SrCaAl2Si2O8F2 (C2), -2.25% biaxial strain in the (010) plane / PBEsol+D3(BJ) / calculated minimum direct band gap 5.432 eV
KCd2BO3BrCl (R3) / rSCAN (remark: doubtful: it includes the strain energy of another functional's geometry) / formation enthalpy -1.83 eV atom⁻¹
InBN<sub>2</sub> (P-4m2, No. 115) / DFT-r2SCAN (remark: doubtful: the cell and its end members may not have kept one structure) / energy of mixing ΔE<sub>mix</sub> (reference states: BN and InN, both in space group F-43m) 639.0 meV/atom
K3CuAg2C6 (C2/m) / DFT-PBEsol (remark: doubtful: it relaxed to a cell whose proportions differ from the given one's by over 8%) / mean atomic volume 23.0 A^3/atom